DFT results

crystal  symmetry  case  theory  result
SnCuPdZr  F-43m  -  HSE12s  calculated energy band gap 0.00 eV
HgCd5S4Te2  P3m1  -  Stillinger-Weber (force field)  elastic modulus C44 26.22 GPa; ν_H 0.282; polycrystalline P-wave velocity 3.974 km/s; shear sound speed (polycrystalline) 2.191 km/s; Debye temperature from elastic wave velocities 240.5 K
LiIn3As2Te2  P-4m2  -  HSE  calculated direct gap E_g,dir 1.138 eV
VRuCoPt  P-1  -  HSE  DOS within ~0.4 eV of E_F 0.387 states/eV per atom
zinc monoarsenide (ZnAs)  P-1  -  PET-OMat-S (machine-learned potential)  enthalpy of formation -0.12 eV atom⁻¹
β-gallium(II) sulfide  P63/mmc  uniaxial strain ∥ [11-20]: +3%, transverse dimensions constant  r2SCAN+D3(BJ)  mean distance to the closest neighbouring atom 2.331 angstrom; minimum first-shell distance around S 2.331 angstrom; d_max from S to its first coordination shell 2.350 angstrom
Al3CuNiCo  P3m1  (11-20) in-plane biaxial strain of +1.6%  GGA-PBEsol  DOS within ~0.2 eV of E_F 0.418 states/eV per atom; free-carrier plasma energy averaged over all directions 4.914 eV; direction-averaged ρλ 11.84 10⁻¹⁶ Ω m²; E(ε) − E(0) 5.939 meV per atom; average in-plane stress (tensile positive) 4.797 GPa
VGeAs  I4mm  constrained to the NbGeAs lattice  r2SCAN+SOC  calculated energy band gap 0.00 eV